Simulation summary

The point defect As_Si in beta-Si3N4 (charge -2, spin 1/2, about C1 symmetry, nucleus: N with 3 Si at 1.72 to 1.75 Å, 3.06 Å from the atom with the most spin) was studied in HSE06 (remark: this charge is never the stable one), where its ¹⁴N A-tensor eigenvalue of smallest magnitude equals 3.90 MHz, its ¹⁴N HFC principal value A_ii (second largest in magnitude) equals 3.96 MHz, its largest-magnitude principal component of the nitrogen-14 hyperfine interaction equals 9.50 MHz and its core spin-polarisation contribution to the ¹⁴N Fermi contact term equals -1.66 MHz.

Sn_Ga–V_Ga in wurtzite GaN (No. 186) (charge -1, spin 1/2, about C1 symmetry, nucleus: N with 4 Ga at 1.94 to 1.96 Å, 2.97 Å from the atom with the most spin, the higher in isotropic coupling's size of 2 such) was studied in HSE06, where its ¹⁴N A-tensor eigenvalue of smallest magnitude equals 3.05 MHz, its ¹⁴N HFC principal value A_ii (second largest in magnitude) equals 3.05 MHz, its largest-magnitude principal component of the nitrogen-14 hyperfine interaction equals 9.26 MHz and its core spin-polarisation contribution to the ¹⁴N Fermi contact term equals -1.94 MHz.